Simulation summary

VMoCoAgZnSi (Pm) | r2SCAN | ΔHf -0.2 eV/atom
NiFe2O4 (P4122) | HSE06 | atomic volume 10 Å3/atom
CrNbRuSe6 (P-1) | r2SCAN+rVV10 (remark: the magnetic order is undecided) | maximum local magnetic moment 2.67 μB | μ_0M_s 0.14 T | magnitude of the spin polarisation of the Fermi-level density of states 35 % | FM stabilisation energy against the most favourable competing order 0.0 meV per magnetic atom
Mn7Ir2Ga (I41/amd) | r2SCAN | density 9.87 g/cc | ΔE vs. competing phases 41 meV atom⁻¹ | E_coh 4.27 eV/atom | N(EF) 0.52 per eV per atom
TiMn2N (I4/mmm) | r2SCAN | magnetic moment 0.0 μB/atom
Al3B (P-3m1) | r2SCAN | density 2.81 g/cc | ΔE vs. competing phases 32 meV atom⁻¹ | E_coh 4.23 eV/atom | N(EF) 0.26 per eV per atom
Mg2Al4ZrSiN8 (P1) | r2SCANh | atomic volume 11 Å3/atom
CaMn2Co5 (Cmcm) | r2SCAN | density 6.06 g/cc | ΔE vs. competing phases 45 meV atom⁻¹ | E_coh 4.09 eV/atom | N(EF) 0.68 per eV per atom
YFe2Al2C (P4/mmm), (102)-oriented surface, spin polarisation off | PBEsol | E_surf 2.0 J/m²
HgZn2In4Se9 (P1) | HSE06 | computed Eg (direct) 1.66 eV
La2HfO4 (P3m1) | r2SCAN | density 7.09 g/cc | ΔE vs. competing phases 66 meV atom⁻¹ | E_coh 7.07 eV/atom | N(EF) 0.10 per eV per atom
Mo3Fe10Al20Si6 (I4/mmm) | r2SCAN | ΔHf -0.3 eV/atom